DFT (PBEsol) gives tetragonal In₂AlAsSb₂ (space group I4̄m2) (+1.5% isotropic strain within the (001) plane) a computed band gap of 0.00 eV.
PET-OMAD-S (machine-learned potential) predicts that trigonal ordered Cs₁.₅Rb₀.₅NaSb (space group P3m1) has an elastic stiffness coefficient c44 of 7.17 GPa, a VRH Poisson's ratio of 0.248, a speed of sound (longitudinal, polycrystalline) of 2.402 km s⁻¹, an aggregate shear-wave velocity V_S of 1.390 km s⁻¹ and a Debye temperature Θ_D from the average sound velocity of 131.4 K.
DFT (LDA) gives α-tin (-0.5% isotropic strain within the (110) plane) a near-Fermi-level density of states (DOS, window half-width ≈ 0.2 eV) of 0.052 states/eV per atom, a strain energy E_s of 0.422 meV per atom and a mean biaxial stress (tension positive) of -0.425 GPa.
PET-OMat-S (machine-learned potential) gives hexagonal SrMg₃Cu₂ (space group P6/mmm) a minimum optical phonon frequency ω_min at the Γ point (imaginary modes negative) of 76.44 cm^-1.